crystal & space group & case & theory & remark & result \\
\hline
anatase (TiO2) & - & substitutional Co impurity at the Ti site, q = -2, S = 3/2, approximately C2 symmetry & DD-PBE0 on HSE06 geometries & - & spin population summed over all Co atoms 2.69 electrons; spin population summed over all O atoms 0.24 electrons; spin population summed over all Ti atoms 0.08 electrons \\
hexagonal La2O3 & P-3m1, #164 & substitutional Co impurity at the La site, +2 charge state, spin-3, near-Cs symmetry & PBEsol on HSE06 geometries & a lower, rearranged state exists; not a gapped ground state in this method & spin population summed over all Co atoms 3.01 electrons; spin population summed over all La atoms 0.07 electrons; spin population summed over all O atoms 2.92 electrons \\
Si & - & Co interstitial complexed with substitutional Ga, q = 0, S = 1, approx. C3v & HSE06 & - & spin population summed over all Co atoms 1.81 electrons; spin population summed over all Ga atoms 0.05 electrons; spin population summed over all Si atoms 0.14 electrons \\
diamond-cubic Ge & Fd-3m & Co on Ge's site, at the measured lattice, charge 0, spin 1/2, about C3v symmetry & HSE06 & may be spin-contaminated & spin population summed over all Co atoms 2.16 electrons; spin population summed over all Ge atoms -1.16 electrons \\
ordered Hf0.5Zr0.5O2 & Pc, #7 & substitutional Co impurity at the Hf site, polar orthorhombic phase, alternating Hf/Zr (001) layers, charge state 0, S = 5/2, approximately C1 symmetry & PBEsol on HSE06 geometries & a lower, rearranged state exists & spin population summed over all Co atoms 3.04 electrons; spin population summed over all Hf atoms 0.01 electrons; spin population summed over all O atoms 1.92 electrons; spin population summed over all Zr atoms 0.03 electrons \\